We ran r2SCAN+rVV10 on the (10-10) surface plane of zirconium disulfide [P-3m1] (1T, 15.9 Å slab relaxed in the 1×1 in-plane cell, split between atomic planes 1.06 Å apart, S on both outer faces, top-layer S atom) and found that its outward displacement from the ideal bulk position is 0.17 Å, its displacement parallel to the surface from the ideal bulk site is 0.15 Å, its q_Bader is -1.03 e and its minimum S-Zr distance is 2.446 Å. When the (1 0 0) surface plane of barium zirconate [Pm-3m] (cubic perovskite structure, 16.8 Å slab, relaxed in the 1×1 cell, cut between atomic planes 2.10 Å apart, with Zr and O outermost on one side and Ba and O on the other, on the side cut with Ba and O outermost, for the Zr atom 2.04 Å below the outermost atom) is calculated with r2SCAN meta-GGA (remark: may depend on the slab's thickness), the outward displacement from the ideal bulk position is 0.04 Å, the displacement parallel to the surface from the ideal bulk site is 0.00 Å, the q_Bader is 2.61 e and the minimum Zr-O distance is 2.04 Å. We ran r2SCAN meta-GGA on the (1 0 1) surface plane of zirconia [P4_2/nmc] (tetragonal structure, 17.8 Å slab, relaxed in the 1×1 cell, cut between atomic planes 1.17 Å apart, with O outermost on both sides, for the O atom 1.50 Å below the outermost atom) and found that its outward displacement from the ideal bulk position is -0.09 Å, its displacement parallel to the surface from the ideal bulk site is 0.04 Å, its q_Bader is -1.34 e and its minimum O-Zr distance is 2.079 Å. We ran r2SCAN meta-GGA on the (1 0 1) surface plane of niobium trialuminide [I4/mmm] (Al3Ti-type (D0_22), relaxed 1×1 slab of 17.5 Å, cut across a 0.87 Å interlayer spacing, Al termination on both faces, surface Al atom on one face) (remark: r2SCAN probably overstates the clean faces' magnetism) and found that its outward relaxation from the bulk position (lower of 2 distinct values) is -0.13 Å, its outward relaxation from the bulk-terminated position, larger of 2 distinct values is -0.12 Å, its lateral shift from the ideal bulk position, minimum of 2 distinct values is 0.09 Å, its lateral displacement from the bulk site, the higher of its 2 distinct values is 0.35 Å, its Bader atomic charge (minimum of 2 unique values) is -0.08 e and its Bader charge (higher of 2 distinct values) is -0.01 e. We ran DFT (PBEsol) on a step kink (step edge ∥ [1-11]) on the (110) surface of ruthenium aluminide [Pm-3m] (unreconstructed (6 5 -2) vicinal slab, 8.6 Å between kinks, 8.0 Å terraces, kink with a surplus of 0.5 Al atoms relative to the crystal and its terraces, 12-fold coordinated Ru (neighbours within 3.09 Å)) and found that its displacement Δz from the ideal bulk site along the outward normal of the vicinal surface is 0.11 Å, its average change from bulk in the lengths of bonds to neighboring atoms is 0.2 % and its centre of the occupied d band (εd − EF) is -2.11 eV. We ran DFT (PBEsol) on the close-packed B-type step (triangular microfacet) on the (111) surface of cobalt [Fm-3m] (Co atom coordinated by 11 atoms within 2.94 Å, non-reconstructed (553) vicinal with single-height steps separating terraces of width 9.2 Å) and found that its displacement Δz from the ideal bulk site along the outward normal of the vicinal surface is 0.05 Å, its average change from bulk in the lengths of bonds to neighboring atoms is -0.3 %, its centre of the occupied d band (εd − EF) is -2.21 eV and its magnetic moment on the atom is 1.60 μB. We ran r2SCAN meta-GGA on the (2 1 0) surface plane of zirconium carbide [Fm-3m] (15.8 Å slab model cleaved across an interlayer gap of 1.05 Å, relaxed with (1×1) periodicity, each face ending in Zr and C, C atom 1.87 Å deeper than the atom nearest the vacuum) and found that its outward displacement from the ideal bulk position is 0.12 Å, its displacement parallel to the surface from the ideal bulk site is 0.00 Å, its q_Bader is -2.01 e and its minimum C-Zr distance is 2.215 Å. When the (110) surface of BP [F-43m] (19.2 Å slab, relaxed in the 1×1 cell, cut between atomic planes 1.60 Å apart, with B and P outermost on both sides, for the B atom 1.73 Å below the outermost atom) is calculated with r2SCAN meta-GGA, the outward displacement from the ideal bulk position is 0.01 Å, the displacement parallel to the surface from the ideal bulk site is 0.01 Å, the q_Bader is 0.69 e and the minimum B-P distance is 1.947 Å.